First-principles data

- an O vacancy with added 2 H near the interface of amorphous HfO2 on monolayer WSe2, 2.0 Å into the amorphous HfO2 from interface 1: HISS (remark: one site in one model; the same calculation in HSE06 missed its lab check) CTL (+2/0) referenced to the VBM of single-layer WSe2 1.21 eV
- O dangling bond (one Al back-bond) near the a-Al2O3/1L-WSe2 interface, 1.0 Å deep in a-Al2O3, measured from interface 2: r2SCAN+rVV10 (remark: one site in one model; one charge is only metastable; a nearby site is lower; a lower state of another sort isn't counted; the defect moves or rebonds away from this site; the same calculation in HSE06 missed its lab check) CTL (0/-1) referenced to the VBM of single-layer WSe2 -0.63 eV